DFT results

| Crystal | System | Functional | Remark | Result |
|---|---|---|---|---|
| polar orthorhombic (Pca21) HfO2 with Y on 6.25% of the cation sites and compensating vacancies on 1.56% of the O sites | (001) film at +2% biaxial strain, one quasi-random Hf30Y2O63 cell, lowest unconstrained path found for polarization reversal in 32 formula units | r²SCAN+rVV10 | not checked against measurements; the path passes a structure below both polar states; the saddle is unconfirmed; its saddle is one of uniform reversal | switching barrier 9.5 meV per formula unit |
| polar orthorhombic (Pca21) ZrO2 with Ce on 12.5% of the cation sites | (111) film at +2% biaxial strain, one quasi-random Zr28Ce4O64 cell, uniform polarization reversal with the polar and spacer layers swapping roles | PBEsol | not checked against measurements | switching barrier 15.9 meV per formula unit; energy of the reversed state relative to the start, with the dopants left in place 5.1 meV per formula unit; spontaneous polarization (half the charge switched along c) 42.7 μC/cm² |
| HfO₂:Er (Pca2₁, 6.25% cation-site substitution, 1.56% of O sites vacant for charge balance) | Hf₃₀Er₂O₆₃ SQS (one configuration), (111) film strained biaxially by -2%, collective polarization reversal with role reversal of polar and spacer layers | r²SCAN+rVV10 | not checked against measurements | switching barrier 60.5 meV per formula unit; energy of the reversed state relative to the start, with the dopants left in place 16.4 meV per formula unit; spontaneous polarization (half the charge switched along c) 53.5 μC/cm²; spontaneous polarization (normal to the film) 31.9 μC/cm² |
| HfO₂:Gd (Pca2₁, 6.25% cation-site substitution, 1.56% of O sites vacant for charge balance) | Hf₃₀Gd₂O₆₃ SQS (one configuration), (001) film strained biaxially by 0%, collective polarization reversal with role reversal of polar and spacer layers | HSE06 on r²SCAN+rVV10 geometries | not checked against measurements | switching barrier 41.3 meV per formula unit |